DFT results

Formula	Case	Theory	Remark	log10 A (s⁻¹), reaction from the adsorbed state, 250 °C	log10 of the forward rate constant from the adsorbed state (s⁻¹) at 250 °C
Cu2O(100) with 5.6 bridging OH per nm² (a model of copper's native oxide)	reaction O-H* + Ru(tmm)(CO)3 → O-Ru(CO)3(tmm·H)* (Ru(tmm)(CO)3 = tricarbonyl(trimethylenemethane)ruthenium) at a full inhibitor layer of acetic acid (bound by AcOH + OH* → C2H3O2* + H2O; 5.6 per nm²), less one molecule per cell,, 1.43 nm² cell, gas at 10 Pa	transition-state theory on r2SCAN+rVV10	not checked against measurements; other bonds change too; with estimated vibrations	12.9	-3.9
amorphous SiO2 with 4.1 OH per 100 Å² of surface	reaction O-H* + Ru(tmm)(CO)3 → O-Ru(CO)3(tmm·H)* (Ru(tmm)(CO)3 = tricarbonyl(trimethylenemethane)ruthenium) at a full inhibitor layer of butylphosphonic acid (bound by BuPO3H2 + OH* → PC4H10O3* + H2O; 3.4 per nm²), less one molecule per cell,, 1.45 nm² surface unit cell, gas-phase pressure of 10 Pa	transition-state theory on r2SCAN+rVV10	not checked against measurements; one patch of a glass that a learned potential made; the slab has a lower form; with estimated vibrations	11.9	-4.0
amorphous HfO2 with 6.7 OH per nm²	reaction O-H* + HfCp(NMe2)3 → O-Hf(C5H5)(NMe2)2* + HNMe2 (HfCp(NMe2)3 = (cyclopentadienyl)tris(dimethylamido)hafnium) at a full inhibitor layer of butanoic acid (bound by nPrCOOH + OH* → C4H7O2* + H2O; 5.0 per nm²), 1.19 nm² cell, gas at 10 Pa	transition-state theory on r2SCAN+rVV10	not checked against measurements; from a constrained structure, not a true saddle; one patch of a glass that a learned potential made; with estimated vibrations	8.1	-73.7
amorphous TiO2 with 4.1 OH per 100 Å² of surface	reaction O-[C4H12NSi]* + HfCl4 → O-HfCl3* + [C4H12NSi]Cl* at a full inhibitor layer of bis(dimethylamino)dimethylsilane (bound by SiMe2(NMe2)2 + H* → SiC4H12N* + C2H7N; 2.0 per nm²), less one molecule per cell,, 1.46 nm² surface unit cell, gas-phase pressure of 10 Pa	transition-state theory on r2SCAN+rVV10	not checked against measurements; a higher saddle may lie on the way; one patch of a glass that a learned potential made; with estimated vibrations	13.1	-1.2
bare Ru(0001) surface	reaction [C6H15O3Si]* + Ru(chd)(CO)3 → [C6H15O3Si]Ru(chd)(CO)2* + CO (Ru(chd)(CO)3 = tricarbonyl(1,3-cyclohexadiene)ruthenium) at a full inhibitor layer of trimethoxy(propyl)silane (bound by Si(nPr)(OMe)3 → SiC6H15O3* + ½ H2; 1.9 per nm²), 1.57 nm² surface unit cell, gas-phase pressure of 10 Pa	transition-state theory on r2SCAN+rVV10	not checked against measurements; with estimated vibrations	10.2	-8.6
amorphous Al2O3 with 7.2 OH per 100 Å² of surface	reaction Si(nPr)Cl3 → Si(nPr)Cl2* + Cl* (Si(nPr)Cl3 = trichloro(propyl)silane), 1.11 nm² surface unit cell, gas-phase pressure of 10 Pa	transition-state theory on r2SCAN+rVV10	this method missed its lab check on sticking probabilities; includes a surface proton's move; one patch of a glass that a learned potential made; the slab has a lower form; with estimated vibrations	12.5	4.3
bare Cu(111)	reaction Hf(NMe2)4 → Hf(NMe2)3* + NMe2* (Hf(NMe2)4 = tetrakis(dimethylamido)hafnium) at a full inhibitor layer of trichloro(propyl)silane (bound by Si(nPr)Cl3 → SiC3H7Cl2* + Cl*; 2.0 per nm²), 1.48 nm² cell, gas at 10 Pa	transition-state theory on r2SCAN+rVV10	not checked against measurements; the inhibitors move aside, over an unknown barrier; with estimated vibrations	9.9	1.4
bare Mo(110)	reaction SiMe3Cl → C3H8ClSi* + H* (by C-H scission; SiMe3Cl = chlorotrimethylsilane), 1.12 nm² cell, gas at 10 Pa	transition-state theory on r2SCAN+rVV10	this method missed its lab check on sticking probabilities; with estimated vibrations	12.2	8.1
bare Rh(111) surface	reaction BuSH → C4H9S* + H* (by C-H scission; BuSH = butanethiol), 0.99 nm² surface unit cell, gas-phase pressure of 10 Pa	transition-state theory on r2SCAN+rVV10	this method missed its lab check on sticking probabilities; a lower path may exist; r2SCAN+rVV10's magnetism here may be an artefact; with estimated vibrations	12.6	7.1
a-Si3N4 with 4.3 NH2/nm² and 4.3 NH/nm²	reaction N-[C4H8O]* + Mo(NtBu)2(NMe2)2 → N-Mo(NtBu)2(NMe2)* + [C4H8O]NMe2* (Mo(NtBu)2(NMe2)2 = bis(tert-butylimido)bis(dimethylamido)molybdenum) at a full inhibitor layer of butanal (bound by butanal → C4H8O*; 0.9 per nm²), 1.16 nm² surface unit cell, gas-phase pressure of 10 Pa	transition-state theory on r2SCAN+rVV10	not checked against measurements; crowded by its periodic images; from a constrained structure, not a true saddle; its edge-sharing tetrahedra may be unusually reactive; one patch of a glass that a learned potential made; the slab has a lower form; with estimated vibrations	11.4	-39.2
pristine TiN(100)	reaction hexyne → C6H9* + H* (by C-H scission, with the H going to the surface's N; hexyne = 3-hexyne), 1.16 nm² surface unit cell, gas-phase pressure of 10 Pa	transition-state theory on r2SCAN+rVV10	this method missed its lab check on sticking probabilities; with estimated vibrations	12.6	1.2
bare W(110) surface	reaction [C2H3O2]* + Mo(NtBu)2(NMe2)2 → NMe2* + [C2H3O2]Mo(NtBu)2(NMe2)* (Mo(NtBu)2(NMe2)2 = bis(tert-butylimido)bis(dimethylamido)molybdenum) at a full inhibitor layer of acetic acid (bound by AcOH → C2H3O2* + ½ H2; 7.4 per nm²), 1.48 nm² surface unit cell, gas-phase pressure of 10 Pa	transition-state theory on r2SCAN+rVV10	not checked against measurements; from a constrained structure, not a true saddle; with estimated vibrations	9.3	-59.5